Simulation summary

Within r2SCAN meta-GGA, MgMn2Pd3 in #47 is found to have a formation energy from the elements of -0.6 eV per atom.

Within r2SCAN meta-GGA, MnTc3O8 in #3 is found to have a formation energy from the elements of -1.7 eV per atom.

LiAlTe2 in Pna21 was studied in HSE06 hybrid DFT, where its formation energy from the elements equals -0.9 eV per atom.

LaYSiS5 in #14 was studied in r2SCAN+rVV10, where its formation energy from the elements equals -1.8 eV per atom.

Within r2SCAN meta-GGA, Ta3Au2 in #139 (spin polarization neglected) is found to have a formation energy from the elements of -0.2 eV per atom.

YAlMoN4 in #23 was studied in r2SCAN meta-GGA, where its formation energy from the elements equals -0.8 eV per atom.

BeMnAl2O6 in #33 was studied in HSE06 hybrid DFT, where its formation energy from the elements equals -2.7 eV per atom.

Cs5InTe4 in P-42m was studied in r2SCAN+rVV10, where its formation energy from the elements equals -1.0 eV per atom.